Nb3Rh3Pd2 (Immm) was studied in r²SCAN, where its absorptive part of the interband relative permittivity at 3 eV equals 26 and its absorptive part of the interband relative permittivity at 5 eV equals 10. Within r²SCAN, ZrCrNi4 (F-43m) is found to have a d(log moment)/d(log volume) of 0.76 and a B of 180 GPa. monoclinic Ti$_4$V$_2$Al$_3$C$_3$ (C2/c) was studied in r²SCAN, where its nearest-neighbour V–C distance equals 2.02 Å, its nearest-neighbour Ti–C distance equals 2.10 Å and its nearest-neighbour V–Al distance equals 2.81 Å. triclinic TlBe$_2$PuF$_8$ (P-1) was studied in r2SCAN+U, where its E$_f$ equals -3.44 eV per atom. monoclinic CmTaO$_4$ (P2/c) was studied in r²SCAN, where its largest magnetic moment from the spin density integrated over an atomic sphere equals 6.43 μ_B. tetragonal MoRu$_2$Zn (P4/mmm) was studied in r²SCAN, where its cell volume per atom equals 14.0 Å³/atom. Within r²SCAN, monoclinic Th$_2$Cr$_2$C$_3$ (C2/m) is found to have an electric field gradient (EFG) V$_{zz}$ at thorium nuclei of 53.1 ×10²¹ V/m², a η$_Q$(Th) of 0.85, an absolute value of the nuclear quadrupole coupling constant of thorium of 3996 MHz, a highest zero-field quadrupole resonance frequency of the Th nuclei of 1082 MHz, an electric field gradient (EFG) V$_{zz}$ at chromium nuclei of -6.98 ×10²¹ V/m² and a η$_Q$(Cr) of 0.27. Within HSE, CuMoO4-III (P-1) is found to have a calculated bandgap of 3.37 eV. Within r²SCAN, hexagonal ErPtSn (P-62m) is found to have an average Bader volume of Er of 15.5 Å3, an average Bader volume of Pt of 26.2 Å3 and an average Bader volume of Sn of 21.7 Å3. monoclinic Sr$_3$Ag$_8$In$_3$ (C2/m) was studied in r²SCAN, where its E$_f$ equals -0.29 eV per atom. Ba6Ag2AuO (P21/c) was studied in r²SCAN, where its cell volume per atom equals 37.6 Å³/atom. FeCo7Rh2 (P-1) was studied in r²SCAN, where its cell volume per atom equals 11.8 Å³/atom.